Relaxed structures from a DFT study of a Ge dangling bond (backed by two Ge and one O) near the interface of GeO2 on Ge(001)

They can include metastable forms and reference structures, such as a clean host or a free molecule. Learned potentials proposed many of the starting structures, and made any amorphous part.

A reaction's end (Ge124H6O63, charge -1, net moment 1 μB), relaxed in r2SCAN:
193
Lattice="11.3532 0 0 0 11.3532 0 0.4811 -0.3806 28.5721" pbc="T T T"
O 4.999 4.806 0.122
H 4.368 9.279 0.084
O 5.767 0.534 0.57
O 3.153 2.808 0.828
O 8.574 8.203 0.786
H 11.128 5.389 0.998
Ge 7.187 1.339 1.308
Ge 2.026 7.414 1.256
Ge 9.763 9.441 1.319
Ge 1.975 1.627 1.473
Ge 4.266 4.011 1.532
Ge 10.169 4.326 1.531
Ge 3.857 9.143 1.504
Ge 7.448 7.096 1.676
Ge 8.602 11.173 2.643
Ge 0.202 8.371 2.656
Ge 3.076 11.163 2.716
Ge 0.178 2.734 2.768
Ge 5.91 2.77 2.837
Ge 2.93 5.625 2.755
Ge 5.738 8.35 2.865
Ge 8.745 5.577 3.03
Ge 10.066 1.242 4.095
Ge 1.527 9.866 4.149
Ge 4.488 1.245 4.178
Ge 1.551 4.184 4.207
Ge 7.192 9.849 4.179
Ge 7.258 4.151 4.321
Ge 4.397 6.893 4.28
Ge 10.219 7.035 4.271
Ge 3.031 2.724 5.545
Ge 8.715 2.68 5.604
Ge 2.967 8.415 5.58
Ge 8.687 8.456 5.573
Ge 0.123 11.249 5.592
Ge 5.82 5.538 5.717
Ge 0.209 5.582 5.694
Ge 5.866 11.252 5.669
Ge 1.574 1.331 6.977
Ge 10.106 4.139 7.033
Ge 7.276 7.025 7.015
Ge 4.406 9.818 7.02
Ge 7.295 1.307 7.073
Ge 4.401 4.1 7.083
Ge 1.617 7.004 7.087
Ge 10.076 9.843 7.053
Ge 2.989 -0.087 8.4
Ge 0.193 2.745 8.439
Ge 8.681 5.591 8.413
Ge 5.85 8.42 8.444
Ge 8.696 -0.094 8.505
Ge 5.864 2.721 8.476
Ge 3.03 5.576 8.496
Ge 0.164 8.423 8.457
Ge 1.603 9.849 9.847
Ge 4.403 1.305 9.853
Ge 10.137 1.343 9.887
Ge 1.585 4.154 9.9
Ge 7.277 4.194 9.852
Ge 4.466 7 9.9
Ge 10.089 6.988 9.864
Ge 7.244 9.836 9.9
Ge 0.222 -0.081 11.275
Ge 5.79 -0.1 11.29
Ge 3.026 2.732 11.304
Ge 8.729 2.823 11.256
Ge 5.868 5.564 11.316
Ge 11.511 5.59 11.292
Ge 8.676 8.404 11.298
Ge 3.039 8.457 11.271
Ge 7.212 1.429 12.567
Ge 1.637 1.292 12.746
Ge 4.412 4.174 12.743
Ge 1.611 7.023 12.652
Ge 10.134 9.854 12.651
Ge 10.146 4.167 12.768
Ge 7.271 6.98 12.753
Ge 4.397 9.848 12.782
Ge 8.646 0.009 13.871
Ge 5.836 2.734 14.134
Ge 0.284 2.755 14.142
Ge 2.946 5.596 14.121
Ge 0.254 8.461 14.084
Ge 8.702 5.575 14.195
Ge 5.809 8.387 14.156
Ge 3.013 -0.09 14.28
Ge 7.301 9.936 15.298
Ge 10.094 1.285 15.351
Ge 10.11 7.133 15.486
Ge 1.562 4.249 15.634
Ge 7.229 4.166 15.568
Ge 4.284 7.032 15.606
Ge 4.512 1.296 15.673
Ge 1.559 9.808 15.724
H 11.015 6.502 16.647
Ge 9.143 9.068 16.574
Ge 10.911 10.83 16.739
Ge 8.898 2.858 16.757
Ge 5.993 -0.212 16.907
Ge 3.329 3.092 16.888
Ge 5.64 5.479 16.892
O 9.967 4.203 17.153
Ge 2.923 8.372 17.249
O 4.529 4.252 17.551
Ge 11.471 4.99 17.684
H 6.862 0.589 17.874
O 6.398 6.432 18.201
O 8.373 8.862 18.177
O 8.473 2.11 18.32
O 10.882 0.221 18.374
O 2.51 2.523 18.382
Ge 4.666 9.698 18.368
O 2.03 7.34 18.49
O 3.94 11.073 19.235
O 10.63 7.467 19.294
O 6.815 3.922 19.573
O 5.47 8.735 19.645
O 1.12 9.665 19.599
Ge 0.93 7.931 19.733
Ge 9.184 8.421 19.653
Ge 8.286 2.978 19.812
Ge 6.354 7.232 19.757
Ge 11.141 10.769 19.892
Ge 2.672 2.966 20.058
O 9.753 3.883 20.093
O 3.9 4.182 20.281
O 1.196 3.759 20.536
O 7.951 7.509 20.463
O 9.757 9.853 20.493
Ge 5.559 4.406 20.718
Ge 4.003 0.208 20.896
O 11.633 0.642 20.996
O 5.684 6.131 20.962
O 2.95 1.58 21.075
O 8.075 1.898 21.166
O 5.646 0.651 21.31
Ge 11.001 3.835 21.321
O 1.207 7.528 21.413
O 3.496 10.221 21.881
Ge 6.592 1.883 22.102
O 10.841 5.376 22.078
O 5.901 3.493 22.173
O 10.702 2.67 22.573
O 5.677 8.409 22.562
Ge 11.291 1.029 22.663
Ge 0.397 6.692 22.738
O 10.093 -0.071 23.235
Ge 4.405 9.479 23.169
O 3.411 2.844 23.643
O 10.43 7.534 23.574
O 1.335 0.943 23.707
O 6.978 1.502 23.741
O 7.691 6.401 23.655
Ge 6.102 7.152 23.738
O 1.696 6.21 23.806
O 4.659 6.114 23.9
H 3.931 3.546 24.053
O 3.203 8.591 24.074
O 5.005 10.808 24.137
Ge 3.166 6.893 24.5
Ge 6.546 0.071 24.641
Ge 2.106 2.225 24.619
Ge 9.22 6.697 24.57
O 7.909 10.329 24.574
Ge 9.507 -0.309 24.875
O 0.945 3.504 24.852
O 10.007 5.203 25.038
O 6.01 8.189 25.161
O 10.423 9.748 25.57
H 9.475 0.961 25.7
Ge 11.187 4.273 25.947
O 8.714 7.585 26.003
O 2.793 1.541 26.07
O 3.063 6.612 26.218
O 6.409 0.644 26.286
O 1.652 10.235 26.425
Ge 7.075 7.974 26.519
O 10.326 2.973 26.76
O 0.477 7.713 26.785
Ge 11.52 9.421 26.863
Ge 2.64 0.142 27.094
O 0.79 5.082 27.168
O 6.374 6.583 27.293
Ge 1.712 6.587 27.382
O 4.179 10.723 27.419
O 6.913 9.435 27.467
Ge 5.918 10.9 27.549
O 8.105 4.344 27.651
Ge 9.334 3.203 28.207
O 10.837 9.86 28.414
O 1.783 0.606 28.541
O 8.567 1.633 28.502
Ge 6.939 5.395 28.461

A reaction's end (Ge124H6O63, charge -1, net moment 1 μB), relaxed in r2SCAN:
193
Lattice="11.3532 0 0 0 11.3532 0 0.4811 -0.3806 28.5721" pbc="T T T"
O 4.999 4.809 0.118
H 4.367 9.267 0.077
O 5.765 0.547 0.576
O 3.156 2.808 0.823
O 8.573 8.199 0.784
H 11.13 5.388 1.002
Ge 7.192 1.344 1.309
Ge 2.022 7.414 1.258
Ge 9.76 9.44 1.315
Ge 1.974 1.627 1.461
Ge 4.268 4.011 1.526
Ge 10.169 4.325 1.53
Ge 3.856 9.138 1.497
Ge 7.448 7.091 1.676
Ge 8.6 11.17 2.641
Ge 0.199 8.37 2.655
Ge 3.073 11.159 2.706
Ge 0.178 2.728 2.762
Ge 5.911 2.771 2.836
Ge 2.928 5.621 2.751
Ge 5.735 8.345 2.862
Ge 8.745 5.573 3.03
Ge 10.067 1.237 4.092
Ge 1.528 9.862 4.144
Ge 4.487 1.24 4.17
Ge 1.549 4.177 4.202
Ge 7.19 9.843 4.176
Ge 7.259 4.148 4.322
Ge 4.396 6.888 4.277
Ge 10.219 7.029 4.271
Ge 3.03 2.717 5.538
Ge 8.716 2.674 5.602
Ge 2.967 8.41 5.578
Ge 8.685 8.449 5.571
Ge 0.123 11.242 5.589
Ge 5.819 5.533 5.716
Ge 0.208 5.572 5.692
Ge 5.863 11.245 5.664
Ge 1.576 1.322 6.973
Ge 10.108 4.126 7.037
Ge 7.277 7.016 7.015
Ge 4.408 9.81 7.019
Ge 10.076 9.835 7.049
Ge 7.295 1.299 7.066
Ge 4.399 4.092 7.077
Ge 1.615 6.996 7.081
Ge 2.989 -0.096 8.398
Ge 0.197 2.728 8.444
Ge 8.683 5.58 8.413
Ge 5.853 8.412 8.445
Ge 8.696 -0.102 8.499
Ge 5.862 2.711 8.467
Ge 3.027 5.568 8.489
Ge 0.162 8.411 8.453
Ge 7.277 4.178 9.845
Ge 1.604 9.834 9.841
Ge 4.407 1.295 9.851
Ge 10.141 1.32 9.891
Ge 1.591 4.142 9.898
Ge 4.461 6.989 9.893
Ge 10.09 6.977 9.865
Ge 7.251 9.829 9.899
Ge 8.727 2.801 11.249
Ge 0.218 -0.121 11.281
Ge 5.794 -0.11 11.289
Ge 3.036 2.722 11.305
Ge 5.868 5.555 11.3
Ge 11.515 5.575 11.287
Ge 8.681 8.398 11.299
Ge 3.041 8.451 11.27
Ge 7.221 1.406 12.574
Ge 1.606 7.019 12.646
Ge 1.646 1.263 12.727
Ge 4.441 4.158 12.741
Ge 7.254 6.978 12.73
Ge 10.148 9.814 12.686
Ge 10.122 4.17 12.752
Ge 4.4 9.846 12.784
Ge 8.648 -0.022 13.882
Ge 0.241 2.698 14.088
Ge 5.877 2.735 14.148
Ge 2.987 5.614 14.087
Ge 0.25 8.397 14.135
Ge 8.704 5.619 14.168
Ge 5.807 8.38 14.152
Ge 3.019 -0.097 14.288
Ge 7.341 9.873 15.312
Ge 10.085 1.257 15.369
Ge 1.652 4.13 15.499
Ge 7.282 4.182 15.57
Ge 4.295 7.03 15.621
Ge 10.201 6.975 15.581
Ge 4.549 1.283 15.668
Ge 1.576 9.791 15.733
Ge 9.189 8.961 16.579
Ge 10.908 10.783 16.734
Ge 8.97 2.892 16.781
Ge 6.055 -0.219 16.902
Ge 3.367 3.061 16.926
Ge 11.378 5.271 16.901
Ge 5.663 5.474 16.889
O 10.137 4.084 17.336
Ge 2.97 8.408 17.28
O 4.509 4.285 17.557
H 6.94 0.609 17.831
H 0.608 5.631 18.249
O 6.42 6.444 18.185
O 8.413 8.851 18.189
O 8.467 2.154 18.324
O 10.812 0.185 18.36
O 2.545 2.481 18.392
Ge 4.724 9.727 18.381
O 2.117 7.443 18.588
O 3.968 11.087 19.24
O 10.691 7.513 19.329
O 6.732 3.89 19.554
O 5.524 8.751 19.647
Ge 9.21 8.412 19.676
O 1.12 9.757 19.678
Ge 8.241 3.009 19.819
Ge 6.376 7.229 19.75
Ge 0.973 8.018 19.795
Ge 11.086 10.806 19.91
Ge 2.615 2.965 20.065
O 9.623 4.001 20.178
O 3.84 4.181 20.321
O 1.119 3.756 20.462
O 7.976 7.475 20.462
O 9.733 9.856 20.529
Ge 5.51 4.411 20.717
Ge 3.97 0.223 20.902
O 5.658 6.138 20.935
O 11.505 0.741 20.972
O 2.87 1.561 21.068
O 8.036 1.902 21.156
O 5.598 0.691 21.339
Ge 10.954 3.893 21.301
O 1.246 7.606 21.473
O 3.491 10.218 21.879
Ge 6.568 1.912 22.113
O 10.877 5.442 22.054
O 5.888 3.528 22.182
O 10.687 2.754 22.591
O 5.684 8.418 22.574
Ge 11.232 1.099 22.659
Ge 0.421 6.733 22.763
O 10.041 0 23.245
Ge 4.406 9.489 23.17
O 3.401 2.829 23.617
O 10.448 7.56 23.605
O 1.288 0.966 23.687
O 6.964 1.525 23.75
O 7.704 6.425 23.675
O 1.709 6.223 23.834
Ge 6.113 7.173 23.759
O 4.673 6.13 23.925
H 3.917 3.539 24.017
O 3.213 8.605 24.089
O 4.999 10.821 24.138
Ge 3.179 6.91 24.522
Ge 6.536 0.091 24.645
Ge 2.096 2.222 24.601
Ge 9.235 6.718 24.587
O 7.9 10.349 24.596
Ge 9.494 -0.278 24.892
O 0.969 3.523 24.868
O 10.018 5.219 25.048
O 6.02 8.212 25.179
O 10.437 9.78 25.556
H 9.457 0.975 25.74
O 2.796 1.518 26.037
Ge 11.198 4.285 25.953
O 8.728 7.606 26.021
O 3.07 6.639 26.242
O 6.395 0.66 26.292
O 1.665 10.211 26.439
Ge 7.087 7.991 26.534
O 10.336 2.982 26.76
O 0.462 7.714 26.789
Ge 11.514 9.426 26.859
Ge 2.641 0.138 27.085
O 0.797 5.091 27.18
O 6.385 6.593 27.296
Ge 1.708 6.602 27.389
O 4.179 10.728 27.435
O 6.92 9.449 27.485
O 8.106 4.343 27.648
Ge 5.917 10.911 27.555
Ge 9.338 3.206 28.205
O 10.826 9.863 28.409
O 1.778 0.624 28.523
O 8.574 1.634 28.501
Ge 6.942 5.395 28.458

A reaction's end (Ge124H6O63, charge -1, net moment 1 μB), relaxed in r2SCAN:
193
Lattice="11.3532 0 0 0 11.3532 0 0.4811 -0.3806 28.5721" pbc="T T T"
O 5.002 4.806 0.121
H 4.374 9.282 0.088
O 5.761 0.543 0.577
O 3.154 2.813 0.827
O 8.57 8.205 0.786
H 11.129 5.39 0.998
Ge 7.185 1.346 1.311
Ge 2.022 7.422 1.253
Ge 9.759 9.445 1.314
Ge 1.974 1.632 1.469
Ge 4.266 4.016 1.531
Ge 10.17 4.328 1.532
Ge 3.857 9.146 1.506
Ge 7.447 7.098 1.68
Ge 8.602 11.176 2.641
Ge 0.2 8.376 2.655
Ge 3.076 11.168 2.713
Ge 0.18 2.736 2.77
Ge 5.909 2.775 2.84
Ge 2.928 5.63 2.751
Ge 5.737 8.353 2.869
Ge 8.747 5.579 3.031
Ge 10.067 1.242 4.096
Ge 1.528 9.868 4.147
Ge 4.488 1.247 4.178
Ge 1.555 4.186 4.206
Ge 7.195 9.85 4.181
Ge 7.261 4.152 4.324
Ge 4.397 6.893 4.281
Ge 10.22 7.037 4.273
Ge 3.032 2.725 5.546
Ge 8.717 2.679 5.606
Ge 2.967 8.415 5.58
Ge 8.688 8.457 5.578
Ge 0.124 11.248 5.594
Ge 5.823 5.539 5.719
Ge 0.214 5.582 5.694
Ge 5.867 11.252 5.669
Ge 1.577 1.329 6.977
Ge 10.116 4.131 7.034
Ge 7.279 7.023 7.02
Ge 4.41 9.815 7.021
Ge 7.296 1.307 7.075
Ge 4.403 4.101 7.084
Ge 1.616 7.008 7.09
Ge 10.078 9.844 7.057
Ge 2.99 -0.091 8.399
Ge 0.198 2.733 8.449
Ge 8.694 5.585 8.407
Ge 5.852 8.418 8.45
Ge 8.699 -0.093 8.509
Ge 5.864 2.719 8.477
Ge 3.031 5.577 8.495
Ge 0.164 8.424 8.466
Ge 7.294 4.185 9.84
Ge 4.403 1.298 9.854
Ge 10.146 1.329 9.905
Ge 1.593 4.149 9.901
Ge 4.463 6.998 9.903
Ge 10.093 6.978 9.87
Ge 7.253 9.832 9.902
Ge 1.606 9.853 9.854
Ge 0.22 -0.106 11.307
Ge 5.792 -0.106 11.289
Ge 3.031 2.726 11.309
Ge 8.737 2.817 11.261
Ge 5.897 5.568 11.292
Ge 11.519 5.578 11.297
Ge 8.68 8.395 11.299
Ge 3.032 8.457 11.279
Ge 7.227 1.409 12.566
Ge 4.475 4.154 12.709
Ge 1.594 7.032 12.662
Ge 7.268 6.977 12.75
Ge 10.157 9.791 12.686
Ge 1.633 1.301 12.765
Ge 10.108 4.205 12.776
Ge 4.392 9.853 12.783
Ge 8.642 -0.047 13.852
Ge 3.048 5.635 14.039
Ge 5.889 2.736 14.145
Ge 11.546 2.728 14.141
Ge 5.802 8.386 14.146
Ge 8.74 5.668 14.22
Ge 11.563 8.358 14.181
Ge 3.011 -0.093 14.294
Ge 7.351 9.857 15.304
Ge 10.047 1.217 15.362
Ge 1.822 4.063 15.423
Ge 7.289 4.196 15.558
Ge 4.305 7.03 15.627
Ge 4.596 1.241 15.659
Ge 10.271 6.901 15.728
Ge 1.556 9.792 15.719
H 1.203 5 16.556
Ge 9.187 8.921 16.554
Ge 10.886 10.762 16.728
Ge 8.908 2.821 16.765
Ge 3.458 3.011 16.929
Ge 5.681 5.475 16.894
Ge 6.065 11.085 16.907
O 10.247 3.907 17.111
Ge 2.92 8.386 17.257
O 4.548 4.269 17.573
Ge 11.131 5.332 17.694
H 6.917 0.553 17.869
O 6.439 6.432 18.202
O 8.386 8.879 18.173
O 10.821 0.199 18.345
O 8.431 2.126 18.339
O 2.552 2.496 18.37
Ge 4.677 9.704 18.364
O 2.013 7.402 18.526
O 3.957 11.087 19.223
O 10.63 7.53 19.364
O 6.744 3.904 19.575
O 5.463 8.733 19.643
Ge 9.159 8.468 19.674
O 1.101 9.742 19.662
Ge 8.235 2.996 19.825
Ge 6.352 7.235 19.757
Ge 0.935 8.007 19.781
Ge 11.085 10.819 19.894
Ge 2.629 2.966 20.047
O 9.664 3.965 20.1
O 3.842 4.191 20.31
O 1.128 3.747 20.445
O 7.94 7.526 20.476
O 9.71 9.904 20.517
Ge 5.508 4.415 20.727
Ge 3.979 0.221 20.886
O 11.528 0.737 20.968
O 5.656 6.139 20.951
O 2.89 1.568 21.055
O 8.048 1.927 21.19
O 5.611 0.693 21.311
Ge 10.962 3.881 21.281
O 1.232 7.591 21.452
O 3.49 10.225 21.868
O 10.859 5.437 22.015
Ge 6.559 1.911 22.119
O 5.869 3.522 22.189
O 10.675 2.749 22.567
O 5.673 8.42 22.566
Ge 11.231 1.095 22.651
Ge 0.402 6.723 22.744
O 10.032 0.003 23.236
Ge 4.394 9.488 23.162
O 3.387 2.834 23.621
O 10.427 7.55 23.581
O 1.284 0.968 23.681
O 7.686 6.418 23.661
Ge 6.096 7.168 23.747
O 6.944 1.522 23.756
O 1.691 6.213 23.811
O 4.656 6.127 23.904
H 3.914 3.532 24.029
O 3.193 8.6 24.068
O 4.986 10.818 24.133
Ge 3.161 6.903 24.503
Ge 6.523 0.083 24.648
Ge 2.083 2.224 24.604
Ge 9.216 6.712 24.573
O 7.89 10.346 24.584
Ge 9.483 -0.279 24.883
O 0.941 3.517 24.854
O 10.003 5.213 25.027
O 6.003 8.203 25.17
O 10.43 9.78 25.543
H 9.443 0.973 25.732
Ge 11.178 4.283 25.945
O 2.778 1.526 26.045
O 8.714 7.605 26.005
O 3.054 6.628 26.22
O 6.386 0.655 26.293
O 1.653 10.223 26.435
Ge 7.073 7.987 26.525
O 10.32 2.981 26.756
O 0.457 7.717 26.764
Ge 11.505 9.426 26.849
Ge 2.63 0.144 27.092
O 0.779 5.093 27.167
O 6.377 6.591 27.296
Ge 1.696 6.602 27.377
O 4.169 10.731 27.432
O 6.91 9.447 27.473
Ge 5.907 10.908 27.558
O 8.109 4.356 27.652
Ge 9.332 3.209 28.208
O 10.818 9.86 28.4
O 1.774 0.625 28.534
O 8.56 1.641 28.501
Ge 6.939 5.401 28.463
